At the r²SCAN level, Cu as a dilute alloying solute in titanium nitride Ti4N [No. 65] shows a Cu solution energy E_sol of 1.03 eV, a solution energy of Cu referenced to its chemical potential at saturation of 1.38 eV, a Cu solute misfit volume ΔV of -4.5 Å3 and an enthalpy of solution at saturation relative to that from the pure element of 0.35 eV.
At the r²SCAN (on a learned potential's structures, which DFT didn't relax again where its forces were small, with any size correction from that potential's own relaxations) level, the barium tantalum oxide Ba5Ta4O15 [No. 164] shows an O vacancy migration barrier along the lowest-energy path of 1.33 eV.
At the r²SCAN level, the (110) facet of calcium lanthanum manganese oxide Ca3LaMn2O8 [No. 38] shows a work function Φ of 3.05 eV.
According to r²SCAN, the (215) facet of Nb-W compound Nb2W3 [No. 139] has an E_surf of 3.35 J m⁻².
At the r²SCAN level, GeMn6Si [No. 123] shows an elongation of the Wulff shape of 1, a flatness of the Wulff polyhedron of 1.04, an area-averaged γ of the equilibrium crystal shape (ECS) of 1.68 J m⁻², an E_form (5 nm NP) of -0.050 eV per atom and an ECS sphericity of 0.92.
At the HSE06 level, the bismuth oxide Bi16O25 [No. 121] shows a calculated electronic band gap of 0.55 eV.
According to r²SCAN+U, MnTi2O4 [I41/a] has a shear modulus of 50 GPa and a tensile modulus of 135 GPa.
At the the study of a defect (r²SCAN+rVV10, against HSE06's band edges, with one trapped carrier's self-interaction removed) level, Cd-site Na in CdInPSe [No. 160] shows an energy of formation of the defect with the Fermi energy at the gap centre, in the growth limit that favours it of 1.25 eV.